At the r2SCAN level, bismuth replacing zirconium in ZrC (space group Fm-3m, no. 225) shows a Bader charge on Bi of 1.25 e, an atomic magnetic moment of bismuth of 0 μB, a relaxation volume of 7.4 Å³ and a d_min(Bi-C) of 2.46 Å.

According to r2SCAN, interstitial Bi in amorphous NbN (inserted into the largest voids, then relaxed, average over sites) (remark: a learned potential made the glass) has a net atomic charge of Bi from Bader analysis, saddle point of the easiest hop of -0.11 e, a QTAIM atomic volume of Bi at the saddle point of the hop with the smallest migration barrier of 24.7 Å³, a magnetic moment of Bi at the saddle point of the lowest-barrier hop of 0 μB and a nearest-neighbor distance of Bi at the saddle point of the lowest-barrier hop of 2.48 Å.

At the r2SCAN level, substitutional bismuth on an ruthenium site in a-Ru72B28 (mean across local environments, one per site) (remark: a learned potential made the glass) shows a Bader charge of Bi of 0.51 e, a QTAIM atomic volume of Bi of 17.3 Å³, a local moment on the Bi atom of 0 μB and a dNN of Bi of 2.59 Å.

According to r2SCAN, bismuth diffusion via vacancies in VN (space group P-6m2, no. 187) (occupying the N lattice site, associated with a missing N atom) (remark: a structure wasn't relaxed in its final electronic state) has a Q_Bader(Bi), lowest-energy state of -0.46 e, a Bi magnetic moment in the lowest-energy configuration of 0 μB, a ground-state relaxation volume of 24.1 Å³, a d_min(Bi-V) in the lowest-energy configuration of 2.35 Å and a d_min(Bi-N) in the lowest-energy configuration of 2.82 Å.